First-principles data

formula  symmetry  functional  result
hexagonal Ti6AlAs2  P-62m  r2SCAN meta-GGA  volume 16.3 Å³/atom
monoclinic Na2Ba2SrAl4F20  P21/c  r2SCAN meta-GGA  quadrupole coupling size (Ba) 46.7 MHz; highest NQR line (Ba) 24.2 MHz; field gradient Vzz (Sr) -10.1 ×10²¹ V/m²; field gradient's asymmetry (Sr) 0.30; quadrupole coupling size (Sr) 74.5 MHz; highest NQR line (Sr) 12.3 MHz
monoclinic Tl3Pb2US6  C2/m  r2SCAN+rVV10  electrons per atom (filled shells, U 6d) 2.7; electrons per atom (filled shells, U 5f) 2.8; band centre from the valence band top (filled shells, U 5f) -0.72 eV; electrons per atom (filled shells, S 3p) 4.5; band centre from the valence band top (filled shells, S 3p) -2.04 eV
orthorhombic lanthanum cuprate  -  r2SCAN meta-GGA  mean spins with what they induce (Cu) 0.65 μB